formula  symmetry  system  theory  average volume per atom [A^3/atom]
Nd2MnReGe2  P-4m2  1 + 1 superlattice  PBEsol  19.9
Nb₂PN  No. 194  -  PET-OMat-S (machine-learned potential)  13.6